Simulation summary

rev-vdW-DF2//r²SCAN+rVV10 run on amorphous WO3 with 4.1 OH per nm² (a model of tungsten's native oxide), carrying the product of O-H* + RuCp2 → O-Ru(C5H5)* + CpH, reaction Ru(C5H5)* + H2 → RuH* + CpH, slab cell with a surface area of 1.46 nm² (remark: not checked against measurements; one patch of a glass that a learned potential made; the precursor's own reaction is doubtful) finished: activation barrier relative to the adsorbed state = 1.10 eV, ΔE‡ relative to the separated reactants = 1.02 eV, reaction energy with the products still adsorbed, referenced to the separated reactants = 0.14 eV, energy of the separated products relative to the separated reactants = 3.41 eV, desorption energy of the gaseous by-product = 3.26 eV
rev-vdW-DF2//r²SCAN+rVV10 run on 2×1 reconstruction of the Si0.5Ge0.5 (100) surface terminated with one hydrogen per dimerized atom, reaction Si-H* + MoCl5 → Si-MoCl4* + HCl, slab cell with a surface area of 1.22 nm² (remark: not checked against measurements; one random arrangement of the alloy) finished: reaction energy with the products still adsorbed, referenced to the separated reactants = -0.52 eV, energy of the separated products relative to the separated reactants = -0.36 eV, desorption energy of the gaseous by-product = 0.16 eV
transition-state theory on HSE06-D3(BJ)//r²SCAN+rVV10 run on a-SiO2 surface covered with fluorine at 4.1 atoms/nm², reaction Ru(PhEt)(Et-chd) → Ru(PhEt)* + Et-chd (Ru(PhEt)(Et-chd) = (1-ethyl-1,4-cyclohexadiene)(ethylbenzene)ruthenium), surface cell area 1.45 nm², p = 10 Pa (remark: r2SCAN+rVV10 missed its lab check on sticking probabilities; a higher saddle may lie on the way; a lower path may exist; a structure isn't fully relaxed; an unconfirmed saddle; an upper limit; crowded by its periodic images; one patch of a glass that a learned potential made; the slab has a lower form) finished: log10 of the net rate per site in s⁻¹ at 150 °C, ignoring competing reactions = -26.3, log10 of the net rate per site in s⁻¹ at 250 °C, ignoring competing reactions = -20.2, log10 of the net rate per site in s⁻¹ at 350 °C, ignoring competing reactions = -16.1, log10 of the net rate per site in s⁻¹ at 450 °C, ignoring competing reactions = -13.1
rev-vdW-DF2//r²SCAN+rVV10 run on pristine Rh(111), reaction C5H14NSi* → CH2* + C4H12NSi* at a full inhibitor layer of (dimethylamino)trimethylsilane (bound by SiMe3(NMe2) → SiC5H14N* + ½ H2; 2.0 per nm²), slab cell with a surface area of 0.99 nm² (remark: r2SCAN+rVV10 missed its lab check on layers' densities and losses; its electronic state is in doubt; r2SCAN+rVV10's magnetism here may be an artefact; the products may lie far above their lowest places) finished: reaction energy to the adsorbed products = -0.39 eV
transition-state theory on r²SCAN+rVV10 run on pristine Ru(0001), reaction CoCp2 → C10H9Co* + H* (by C-H scission; CoCp2 = bis(cyclopentadienyl)cobalt) at a full inhibitor layer of bis(dimethylamino)dimethylsilane (bound by SiMe2(NMe2)2 → SiC6H17N2* + ½ H2; 1.9 per nm²), surface cell area 1.57 nm², p = 10 Pa (remark: not checked against measurements; assumes that the H is carried off; the inhibitors move aside, over an unknown barrier; with estimated vibrations) finished: log10 of the net rate per site in s⁻¹ at 150 °C, ignoring competing reactions = -2.8, log10 of the net rate per site in s⁻¹ at 250 °C, ignoring competing reactions = -2.4, log10 of the net rate per site in s⁻¹ at 350 °C, ignoring competing reactions = -2.1
transition-state theory on optB88-vdW//r²SCAN+rVV10 run on β-Si3N4(0001) with 6.0 OH and 6.0 NH per nm², carrying the product of O-H* + Mo(C6H6)2 → O-Mo(C6H6)(C6H6·H)*, H2 adsorbed, 1.50 nm² cell (remark: not checked against measurements; the slab has a lower form) finished: k_B T² d ln k_des/dT for molecular desorption at 250 °C = 0.02 eV, log10 of the rate constant for non-dissociative desorption in s⁻¹ at 150 °C = 12.6, log10 of the rate constant for non-dissociative desorption in s⁻¹ at 250 °C = 12.6, log10 of the rate constant for non-dissociative desorption in s⁻¹ at 350 °C = 12.6, log10 of the rate constant for non-dissociative desorption in s⁻¹ at 450 °C = 12.6
transition-state theory on ωB97M-V//r²SCAN+rVV10 run on a-HfO2 with an OH site density of 6.7 sites/nm², reaction O-H* + HfCpCl3 → O-Hf(C5H5)Cl2* + HCl (HfCpCl3 = trichloro(cyclopentadienyl)hafnium) at a full inhibitor layer of aniline (bound by aniline + OH* → C6H6N* + H2O; 4.2 per nm²), surface cell area 1.19 nm², p = 10 Pa (remark: not checked against measurements; a higher saddle may lie on the way; from a constrained structure, not a true saddle; one patch of a glass that a learned potential made; the products lie above the transition state; with estimated vibrations) finished: log10 of the net rate per site in s⁻¹ at 150 °C, ignoring competing reactions = -23.0, log10 of the net rate per site in s⁻¹ at 250 °C, ignoring competing reactions = -19.1, log10 of the net rate per site in s⁻¹ at 350 °C, ignoring competing reactions = -16.4
transition-state theory on optB88-vdW//r²SCAN+rVV10 run on bare Cu(111), reaction Ru(tmm)(CO)3 → Ru(tmm)(CO)2* + CO* (Ru(tmm)(CO)3 = tricarbonyl(trimethylenemethane)ruthenium) at a full inhibitor layer of imidazole (bound by imidazole → C3H3N2* + ½ H2; 6.1 per nm²), 1.48 nm² cell, gas at 10 Pa (remark: not checked against measurements; a higher saddle may lie on the way; a product has no bond to the surface, and might desorb; a surface atom is drawn up, over an unknown barrier; from a constrained structure, not a true saddle; with estimated vibrations) finished: log10(k_−1/s⁻¹) for the reverse step at 250 °C = 3.2